Crystal, Space group, System, Theory, Remark, Seebeck coefficient at 300 K and a carrier concentration of 1e+18 cm⁻³ [μV K⁻¹], Seebeck coefficient at 300 K and a carrier concentration of 1e+19 cm⁻³ [μV K⁻¹], Seebeck coefficient at 300 K and a carrier concentration of 1e+20 cm⁻³ [μV K⁻¹], Seebeck coefficient at 300 K and a carrier concentration of 1e+21 cm⁻³ [μV K⁻¹]
CuInSnS4 thiospinel, Imma, mobile holes (h⁺), HSE06+SOC, -, 702, 504, 310, 130
Sc3IrO6, R-3, n-type conduction, HSE06+SOC, -, -746, -547, -350, -158
BaAg2SiTe3S, Cm, holes, r²SCAN+SOC, "The undoped crystal's own electrons and holes change the coefficient by 10 μV/K or more up to 10¹⁸ per cm³ at 900 K, and the second set's often at heavier doping and lower temperature too. Those values hang on the gap, and on giving electrons and holes the same relaxation time. r2SCAN usually makes a gap too narrow. HSE06 gives these bands a gap of 1.28 eV", 387, 198, 62, 37
8H-SiC, P63mc, electrons, r²SCAN+SOC, -, -478, -283, -117, -31